DFT results

At the PBEsol ΔSCF on r2SCAN+rVV10 geometries level, a surface Ru atom (bonded to O and 9 Ru, and to O of the adsorbate; 1.1 Å below the adsorbate-free surface's top heavy atom; one of 2 alike) beside intact adsorbed hexafluoroacetylacetone (enol) on O-precovered Ru(0001) (0.25 ML, hcp sites, 2×2) (θ = 0.99 nm⁻²) (remark: its lab check passed, but had no case like this) shows a core-level Ru 3d5/2 binding energy (from the Fermi level, calibrated to one measured line) of 280.21 eV and a core-level Ru 3d5/2 binding-energy shift (relative to the substrate's own line) of 0.22 eV.